Computed values

B4 zinc monoxide, Ag_{Zn}–Si_{Zn} complex, charge +2, spin 1/2, about C1 symmetry, nucleus: Zn with 4 O at 1.94 to 2.13 Å, 3.39 Å from the atom with the most spin
functional: DD-PBE0 on HSE06 geometries
remark: the isotropic part lacks core polarization
a_iso(⁶⁷Zn): -7.68 MHz
⁶⁷Zn anisotropic hyperfine constant b (A∥ = a + 2b): -0.93 MHz